| Compound | Symmetry | Case | Method | Bond distance r_Ge–As (bond with the largest elongation, ε_tensile = 0%) [Å] | Bond distance r_Ge–As (bond with the largest elongation, ε_tensile = 1%) [Å] | Bond distance r_Ge–As (bond with the largest elongation, ε_tensile = 2.5%) [Å] | Bond distance r_Ge–As (bond with the largest elongation, ε_tensile = 5%) [Å] | Bond distance r_Ge–As (bond with the largest elongation, ε_tensile = 7.5%) [Å] | Bond distance r_Ge–As (bond with the largest elongation, ε_tensile = 10%) [Å] |
|---|---|---|---|---|---|---|---|---|---|
| germanium | #227 | ordered substitutional alloy with As occupying 1/16 of the Ge sites, charge-neutral Ge15As cell with F-43m symmetry, under [111] uniaxial tensile stress, remaining stresses zero | r²SCAN | 2.525 | 2.538 | 2.568 | 2.623 | 2.691 | 2.770 |